First-principles data

formula	space group	case	theory	remark	result
Fe₂ZnSi (iron zinc silicide)	P4/mmm	ε_[001] = +1.5%, uniaxial	PET-OMat-S (machine-learned potential)	-	energy relative to the unstrained structure 0.634 meV/atom; uniaxial stress (tension positive) 1.213 GPa
Cu₂CdIn₂Se₅ (copper cadmium indium selenide)	Cm	-	r2SCAN+SOC	doubtful: it includes the strain energy of another functional's geometry	formation energy per atom -0.59 eV/atom